We ran HSE06-D3(BJ)//r2SCAN+rVV10 on the reaction O-H* + HfCl4 → O-HfCl3* + HCl (first ligand exchange) on GaAs(110), with one OH on each top Ga and one H on each top As (1.35 nm² cell) (remark: r2SCAN+rVV10 missed its lab check on barriers) and found that its activation barrier relative to the adsorbed state is 0.61 eV, its apparent activation energy (TS relative to the separated reactants) is -1.24 eV, its activation energy of the reverse reaction starting from the adsorbed products is 0.05 eV and its overall barrier height, largest energy difference between any state and a later, higher one, counting desorption is 0.77 eV.
We ran ωB97M-V//r2SCAN+rVV10 on the reaction CHO2* + H2 → HCOOH + H* at a full inhibitor layer of HCOOH (bound by HCOOH + OH* → CHO2* + H2O; 4.5 per nm²) on amorphous Al2O3 with 7.2 OH per nm² (1.11 nm² cell) (remark: r2SCAN+rVV10 missed its lab check on layers' densities and losses; one patch of a glass that a learned potential made; the slab has a lower form) and found that its activation energy from the adsorbed state is 1.71 eV, its apparent barrier (transition state vs. separated reactants) is 1.61 eV, its ΔEr for forming the adsorbed products from the non-interacting reactants is 1.29 eV, its reaction energy from the separated reactants to the separated products is 2.19 eV and its product desorption energy is 0.90 eV.